PBEsol ΔSCF on r2SCAN+rVV10 geometries predicts that a Hf atom (in C6H16HfN2; bonded to 2 N, and to 3 O of the surface) of the adsorbed product of the step O-H* + O-Hf(NEtMe)3* → (O)2Hf(NEtMe)2* + HNEtMe (earlier: Hf(NEtMe)4 binds at O-H and loses NEtMe as HNEtMe) on La<sub>2</sub>O<sub>3</sub>(0001) (hexagonal, hydroxylated, 10.0 OH/nm²) (coverage 0.83 per nm²) (remark: its lab check passed, but had no case like this; one of several forms of this termination; the surface is metastable, as it has a lower form; its calibration, in a metal, may not carry over; the product may have lower forms; a little less sure, as it converged slowly; less sure for a transition metal in a compound) has a binding energy E<sub>b</sub> of the hafnium 4f7/2 level with respect to the vacuum level of the surface without adsorbates (calibrated to one measured line) of 18.20 eV.
HSE06 ΔSCF on r2SCAN+rVV10 geometries predicts that a Hf atom (in Cl3Hf; bonded to 3 Cl, and to 3 O of the surface) of the adsorbed product of the step O-H* + HfCl4 → O-HfCl3* + HCl on hydroxylated MgO(111) substrate with 13.1 × 10¹⁴ bridging OH groups/cm² (coverage 1.09 per nm²) (remark: its lab check passed, but had no case like this; its calibration, in a metal, may not carry over; the product may have lower forms; less sure for a transition metal in a compound) has a binding energy E<sub>b</sub> of the hafnium 4f7/2 level with respect to the vacuum level of the surface without adsorbates (calibrated to one measured line) of 19.38 eV.
r2SCAN ΔSCF on r2SCAN+rVV10 geometries predicts that a Hf atom (in a molecule with no bond to the surface; bonded to 4 N) of intact adsorbed Hf(NEtMe)4 on amorphous SiO2 with 4.1 Si-CH3 per nm² (coverage 0.69 per nm²) (remark: its lab check passed, but had no case like this; one small patch, and a learned potential made the glass; its calibration, in a metal, may not carry over; less sure for a transition metal in a compound) has a binding energy E<sub>b</sub> of the hafnium 4f7/2 level with respect to the vacuum level of the surface without adsorbates (calibrated to one measured line) of 19.50 eV.
HSE06 ΔSCF on r2SCAN+rVV10 geometries gives a surface Hf atom (bonded to 6 O, and to O of the adsorbate; 1.8 Å below the adsorbate-free surface's top heavy atom) beside intact adsorbed BuOH on hydroxylated monoclinic HfO2(-111), with 2.3 terminal OH and 2.3 bridging OH per nm² (coverage 0.76 per nm²) (remark: its lab check passed, but had no case like this; its calibration, in a metal, may not carry over; less sure for a transition metal in a compound) a binding energy E<sub>b</sub> of the hafnium 4f7/2 level with respect to the vacuum level of the surface without adsorbates (calibrated to one measured line) of 21.47 eV.
PBEsol ΔSCF on r2SCAN+rVV10 geometries gives a Hf atom (in Cl2Hf; bonded to 2 Cl, and to 4 O of the surface) of the adsorbed product of the step O-H* + O-HfCl3* → (O)2HfCl2* + HCl (earlier: HfCl4 binds at O-H and loses Cl as HCl) on hydroxylated α-Al<sub>2</sub>O<sub>3</sub>(0001) (15.3 bridging OH/nm²) (coverage 0.73 per nm²) (remark: its lab check passed, but had no case like this; its calibration, in a metal, may not carry over; the product may have lower forms; less sure for a transition metal in a compound) a binding energy E<sub>b</sub> of the hafnium 4f7/2 level with respect to the vacuum level of the surface without adsorbates (calibrated to one measured line) of 20.18 eV.
r2SCAN ΔSCF on r2SCAN+rVV10 geometries gives a Hf atom (bonded to 4 I, and to N of the surface) of intact adsorbed HfI4 on clean TiN(100) surface (coverage 0.86 per nm²) (remark: its lab check passed, but had no case like this; its calibration, in a metal, may not carry over; less sure for a transition metal in a compound) a Hf 4f7/2 BE (vs. E<sub>F</sub>, one-point calibration to experiment) of 15.72 eV.
PBEsol ΔSCF on r2SCAN+rVV10 geometries predicts that a Hf atom (in Br3Hf; bonded to 3 Br, and to Cl of the surface) of reacted HfBr4 (split into Br3ClHf (with Cl from the slab, with no bond to the surface) and Br (on Si)) on Si(100)-(2×1):Cl with Cl–Si–Si–Cl dimers (coverage 0.85 per nm²) (remark: its lab check passed, but had no case like this; its calibration, in a metal, may not carry over; other products may be lower; less sure for a transition metal in a compound) has a binding energy E<sub>b</sub> of the hafnium 4f7/2 level with respect to the vacuum level of the surface without adsorbates (calibrated to one measured line) of 22.49 eV.
PBEsol ΔSCF on r2SCAN+rVV10 geometries gives a Hf atom (bonded to 4 Cl, and to O of the surface) of intact adsorbed HfCl4 on Ir(111), with a quarter layer of O in fcc hollows (2×2) (coverage 0.98 per nm²) (remark: its lab check passed, but had no case like this; its calibration, in a metal, may not carry over; less sure for a transition metal in a compound) a Hf 4f7/2 BE (vs. E<sub>F</sub>, one-point calibration to experiment) of 15.88 eV.
r2SCAN ΔSCF on r2SCAN+rVV10 geometries gives a Hf atom (in C6H18HfN3; bonded to 3 N, and to 2 N of the surface) of the adsorbed product of the step N-H* + HfCp(NMe2)3 → N-Hf(NMe2)3* + CpH on β-Si<sub>3</sub>N<sub>4</sub>(0001) termination carrying 6.0 NH<sub>2</sub> + 6.0 NH per nm² (coverage 0.67 per nm²) (remark: its lab check passed, but had no case like this; its calibration, in a metal, may not carry over; the product may have lower forms; less sure for a transition metal in a compound) a binding energy E<sub>b</sub> of the hafnium 4f7/2 level with respect to the vacuum level of the surface without adsorbates (calibrated to one measured line) of 19.17 eV.
PBEsol ΔSCF on r2SCAN+rVV10 geometries gives a Hf atom (bonded to 4 Cl, and to 2 O of the surface) of intact adsorbed HfCl4 on Mo(110)-(2×1)-O (θ = 1/2, 3-fold hollow sites) (coverage 0.89 per nm²) (remark: its lab check passed, but had no case like this; its calibration, in a metal, may not carry over; at best metastable, as a reacted form is lower; less sure for a transition metal in a compound) a Hf 4f7/2 BE (vs. E<sub>F</sub>, one-point calibration to experiment) of 16.36 eV.
PBEsol ΔSCF on r2SCAN+rVV10 geometries predicts that a Hf atom (in Cl2Hf; bonded to 2 Cl, and to 4 O of the surface) of the adsorbed product of the step HfCl3* → HfCl2* + Cl* (earlier: HfCl4 dissociates at its bond to Cl) on clean (101)-oriented anatase-type TiO<sub>2</sub> surface (coverage 0.86 per nm²) (remark: its lab check passed, but had no case like this; its calibration, in a metal, may not carry over; the product may have lower forms; less sure for a transition metal in a compound) has a binding energy E<sub>b</sub> of the hafnium 4f7/2 level with respect to the vacuum level of the surface without adsorbates (calibrated to one measured line) of 21.86 eV.
r2SCAN ΔSCF on r2SCAN+rVV10 geometries gives a Hf atom (in Cl3Hf; bonded to 3 Cl, and to 3 N of the surface) of the adsorbed product of the step N-H* + HfCl4 → N-HfCl3* + HCl on θ-TaN(0001), with a full layer of NH in the places of the next N (coverage 1.12 per nm²) (remark: its lab check passed, but had no case like this; an idealized termination; the slab is probably too thin, so it may be 0.4 eV off; its calibration, in a metal, may not carry over; the product may have lower forms; less sure for a transition metal in a compound) a Hf 4f7/2 BE (vs. E<sub>F</sub>, one-point calibration to experiment) of 15.63 eV.
r2SCAN ΔSCF on r2SCAN+rVV10 geometries gives a Hf atom (in Cl3Hf; bonded to 3 Cl, and to Si of the surface) of the adsorbed product of the step Si-H* + HfCl4 → Si-HfCl3* + HCl on Si0.5Ge0.5(100)-(2×1), with one H on each dimer atom (coverage 0.82 per nm²) (remark: its lab check passed, but had no case like this; one random arrangement of the alloy; its calibration, in a metal, may not carry over; the product may have lower forms; less sure, as electrons probably drifted into a level that the hole pulls down; less sure for a transition metal in a compound) a binding energy E<sub>b</sub> of the hafnium 4f7/2 level with respect to the vacuum level of the surface without adsorbates (calibrated to one measured line) of 21.48 eV.
PBEsol ΔSCF on r2SCAN+rVV10 geometries predicts that a Hf atom (in Cl3Hf; bonded to 3 Cl, and to Cu of the surface) of the adsorbed product of the step HfCl4 → HfCl3* + Cl* on bare Cu(111) surface (coverage 1.14 per nm²) (remark: its lab check passed, but had no case like this; its calibration, in a metal, may not carry over; the product may have lower forms; less sure for a transition metal in a compound) has a Hf 4f7/2 BE (vs. E<sub>F</sub>, one-point calibration to experiment) of 15.88 eV.
PBEsol ΔSCF on r2SCAN+rVV10 geometries predicts that a Hf atom (bonded to 4 N, and to 3 Rh of the surface) of intact adsorbed Hf(NMe2)4 on bare Rh(111) surface (coverage 1.01 per nm²) (remark: its lab check passed, but had no case like this; its calibration, in a metal, may not carry over; less sure for a transition metal in a compound) has a Hf 4f7/2 BE (vs. E<sub>F</sub>, one-point calibration to experiment) of 14.88 eV.
PBEsol ΔSCF on r2SCAN+rVV10 geometries gives a Hf atom (bonded to 3 N and 5 C) of intact adsorbed HfCp(NMe2)3 on clean NiAl(110) surface (coverage 1.08 per nm²) (remark: its lab check passed, but had no case like this; its calibration, in a metal, may not carry over; the hole is probably overscreened in this small cell; a charge-transfer final state, so the main line may lie higher; less sure for a transition metal in a compound) a Hf 4f7/2 BE (vs. E<sub>F</sub>, one-point calibration to experiment) of 16.03 eV.